detailed balance with unit sticking on rev-vdW-DF2 gives SiH₃Cl adsorbed on the Si/Ti termination of Ti₅Si₃(0001) (remark: this method missed its lab check on binding energies; the program warned about an electronic state) a lg(k_des/s⁻¹) at T = 200 °C of -10.9, a lg(k_des/s⁻¹) at T = 300 °C of -6.1 and a lg(k_des/s⁻¹) at T = 400 °C of -2.8.
detailed balance with unit sticking on optB88-vdW//rev-vdW-DF2 gives F_ad on Mo(111) (remark: the same calculation in rev-vdW-DF2 missed its lab check on binding energies) a lg(k_des/s⁻¹) at T = 200 °C of -42.5, a lg(k_des/s⁻¹) at T = 300 °C of -32.6 and a lg(k_des/s⁻¹) at T = 400 °C of -25.7.
detailed balance with unit sticking on RPBE//rev-vdW-DF2 gives CH₂CO_ads on platinum (111) (remark: the same calculation in rev-vdW-DF2 missed its lab check on binding energies) a lg(k_des/s⁻¹) at T = 200 °C of 6.6, a lg(k_des/s⁻¹) at T = 300 °C of 8.4 and a lg(k_des/s⁻¹) at T = 400 °C of 9.7.
detailed balance with unit sticking on r2SCAN+rVV10//rev-vdW-DF2 gives Al(C2H5)2(EtCp) adsorbed on Al/Co-terminated CoAl(110) (remark: the same calculation in rev-vdW-DF2 missed its lab check on binding energies; the slab's lower magnetic state isn't used) a lg(k_des/s⁻¹) at T = 200 °C of -17.2, a lg(k_des/s⁻¹) at T = 300 °C of -10.5 and a lg(k_des/s⁻¹) at T = 400 °C of -5.8.
detailed balance with unit sticking on optB88-vdW//rev-vdW-DF2 predicts that SiF₃I adsorbed on the Ni/Si termination of NiSi(111) (remark: the same calculation in rev-vdW-DF2 missed its lab check on binding energies) has a lg(k_des/s⁻¹) at T = 200 °C of 11.7, a lg(k_des/s⁻¹) at T = 300 °C of 12.4 and a lg(k_des/s⁻¹) at T = 400 °C of 12.8.
detailed balance with unit sticking on r2SCAN+rVV10//rev-vdW-DF2 predicts that CH₃ adsorbed on the Al/Rh termination of RhAl(110) (remark: the same calculation in rev-vdW-DF2 missed its lab check on binding energies) has a lg(k_des/s⁻¹) at T = 200 °C of -3.0, a lg(k_des/s⁻¹) at T = 300 °C of 0.4 and a lg(k_des/s⁻¹) at T = 400 °C of 2.7.
detailed balance with unit sticking on optB88-vdW//rev-vdW-DF2 gives CpH* on Al₃Sc(111) (Al/Sc termination) (remark: the same calculation in rev-vdW-DF2 missed its lab check on binding energies) a lg(k_des/s⁻¹) at T = 200 °C of 5.5, a lg(k_des/s⁻¹) at T = 300 °C of 7.6 and a lg(k_des/s⁻¹) at T = 400 °C of 9.0.
detailed balance with unit sticking on rev-vdW-DF2 predicts that TaF₅ on Si-terminated TaSi₂(101̄2) (remark: this method missed its lab check on binding energies) has a lg(k_des/s⁻¹) at T = 200 °C of 9.1, a lg(k_des/s⁻¹) at T = 300 °C of 10.3 and a lg(k_des/s⁻¹) at T = 400 °C of 11.0.
detailed balance with unit sticking on rev-vdW-DF2 gives Ru(chd)(CO)3 adsorbed on Al-terminated RuAl(100) (chd: 1,3-cyclohexadiene) (remark: this method missed its lab check on binding energies; an adsorbed state has a lower form, perhaps behind a barrier) a lg(k_des/s⁻¹) at T = 200 °C of 6.6, a lg(k_des/s⁻¹) at T = 300 °C of 8.8 and a lg(k_des/s⁻¹) at T = 400 °C of 10.4.
detailed balance with unit sticking on optB88-vdW//rev-vdW-DF2 gives Si(CH3)3(N(C(CH3)(NCH(CH3)2))(CH(CH3)2)) adsorbed on Cu(111) (remark: the same calculation in rev-vdW-DF2 missed its lab check on binding energies) a lg(k_des/s⁻¹) at T = 200 °C of 6.4, a lg(k_des/s⁻¹) at T = 300 °C of 8.4 and a lg(k_des/s⁻¹) at T = 400 °C of 9.7.
detailed balance with unit sticking on rev-vdW-DF2 gives SiHCl₃ adsorbed on the Si-terminated TiSi(210) surface (b < c < a) (remark: this method missed its lab check on binding energies; some starts fell apart, so it may be short-lived) a lg(k_des/s⁻¹) at T = 200 °C of 1.7, a lg(k_des/s⁻¹) at T = 300 °C of 4.3 and a lg(k_des/s⁻¹) at T = 400 °C of 6.1.
detailed balance with unit sticking on r2SCAN+rVV10//rev-vdW-DF2 gives H₂O* on Si-terminated t-MoSi₂(112) (remark: the same calculation in rev-vdW-DF2 missed its lab check on binding energies) a lg(k_des/s⁻¹) at T = 200 °C of 9.9, a lg(k_des/s⁻¹) at T = 300 °C of 10.7 and a lg(k_des/s⁻¹) at T = 400 °C of 11.2.
detailed balance with unit sticking on r2SCAN+rVV10//rev-vdW-DF2 gives HCN adsorbed on Si-terminated IrSi(011) (axes b < a < c) (remark: the same calculation in rev-vdW-DF2 missed its lab check on binding energies) a lg(k_des/s⁻¹) at T = 200 °C of 0.9, a lg(k_des/s⁻¹) at T = 300 °C of 3.7 and a lg(k_des/s⁻¹) at T = 400 °C of 5.6.
detailed balance with unit sticking on r2SCAN+rVV10//rev-vdW-DF2 predicts that CO₂ adsorbed on θ-CuAl₂(001) with Al termination (remark: the same calculation in rev-vdW-DF2 missed its lab check on binding energies) has a lg(k_des/s⁻¹) at T = 200 °C of -1.4, a lg(k_des/s⁻¹) at T = 300 °C of 1.7 and a lg(k_des/s⁻¹) at T = 400 °C of 3.9.
detailed balance with unit sticking on rev-vdW-DF2 predicts that atomic F adsorbed on N-terminated ε-TaN(10-11) (remark: this method missed its lab check on binding energies) has a lg(k_des/s⁻¹) at T = 200 °C of -51.7, a lg(k_des/s⁻¹) at T = 300 °C of -40.2 and a lg(k_des/s⁻¹) at T = 400 °C of -32.1.
detailed balance with unit sticking on optB88-vdW//rev-vdW-DF2 predicts that Ti(CH₃)Cl₃(ads) on Si-terminated TiSi₂(111), C54 phase (remark: the same calculation in rev-vdW-DF2 missed its lab check on binding energies; some starts fell apart, so it may be short-lived) has a lg(k_des/s⁻¹) at T = 200 °C of 6.7, a lg(k_des/s⁻¹) at T = 300 °C of 8.6 and a lg(k_des/s⁻¹) at T = 400 °C of 9.9.
detailed balance with unit sticking on rev-vdW-DF2 gives Si₃H₈ on Si-terminated CoSi₂(111) (remark: this method missed its lab check on binding energies; an adsorbed state has a lower form, perhaps behind a barrier) a lg(k_des/s⁻¹) at T = 200 °C of 11.6, a lg(k_des/s⁻¹) at T = 300 °C of 12.3 and a lg(k_des/s⁻¹) at T = 400 °C of 12.9.
detailed balance with unit sticking on optB88-vdW//rev-vdW-DF2 gives Ir(MeCp)(chd) adsorbed on Ir(111) (chd: 1,3-cyclohexadiene) (remark: the same calculation in rev-vdW-DF2 missed its lab check on binding energies) a lg(k_des/s⁻¹) at T = 200 °C of 5.0, a lg(k_des/s⁻¹) at T = 300 °C of 7.3 and a lg(k_des/s⁻¹) at T = 400 °C of 8.9.
detailed balance with unit sticking on r2SCAN+rVV10//rev-vdW-DF2 gives TaCl₃ on Al-terminated Al₃Ta(110) (remark: the same calculation in rev-vdW-DF2 missed its lab check on binding energies) a lg(k_des/s⁻¹) at T = 200 °C of -23.9, a lg(k_des/s⁻¹) at T = 300 °C of -16.8 and a lg(k_des/s⁻¹) at T = 400 °C of -11.9.
detailed balance with unit sticking on RPBE//rev-vdW-DF2 predicts that SiH₂Cl₂* on mixed Ru/Si-terminated RuSi(110) (CsCl structure) (remark: the same calculation in rev-vdW-DF2 missed its lab check on binding energies; some starts fell apart, so it may be short-lived) has a lg(k_des/s⁻¹) at T = 200 °C of 8.6, a lg(k_des/s⁻¹) at T = 300 °C of 10.0 and a lg(k_des/s⁻¹) at T = 400 °C of 10.9.
detailed balance with unit sticking on r2SCAN+rVV10//rev-vdW-DF2 gives CH₃CH(CH₃)CHC(CH₃)CH₃_ads on ruthenium (0001) (remark: the same calculation in rev-vdW-DF2 missed its lab check on binding energies) a lg(k_des/s⁻¹) at T = 200 °C of 0.2, a lg(k_des/s⁻¹) at T = 300 °C of 3.5 and a lg(k_des/s⁻¹) at T = 400 °C of 5.8.
detailed balance with unit sticking on optB88-vdW//rev-vdW-DF2 gives PtF6 adsorbed on Si-terminated PtSi(011) (axes b < a < c) (remark: the same calculation in rev-vdW-DF2 missed its lab check on binding energies; some starts fell apart, so it may be short-lived) a lg(k_des/s⁻¹) at T = 200 °C of -53.3, a lg(k_des/s⁻¹) at T = 300 °C of -41.1 and a lg(k_des/s⁻¹) at T = 400 °C of -32.7.
detailed balance with unit sticking on r2SCAN+rVV10//rev-vdW-DF2 gives SiH3I adsorbed on Si-terminated HfSi(210) (axes b < c < a) (remark: the same calculation in rev-vdW-DF2 missed its lab check on binding energies; some starts fell apart, so it may be short-lived) a lg(k_des/s⁻¹) at T = 200 °C of -4.8, a lg(k_des/s⁻¹) at T = 300 °C of -1.1 and a lg(k_des/s⁻¹) at T = 400 °C of 1.5.
detailed balance with unit sticking on RPBE//rev-vdW-DF2 predicts that HN(CH₃)₂ adsorbed on Ni-terminated δ-Ni₂Si(100) (axes b < a < c) (remark: the same calculation in rev-vdW-DF2 missed its lab check on binding energies) has a lg(k_des/s⁻¹) at T = 200 °C of 9.6, a lg(k_des/s⁻¹) at T = 300 °C of 10.8 and a lg(k_des/s⁻¹) at T = 400 °C of 11.6.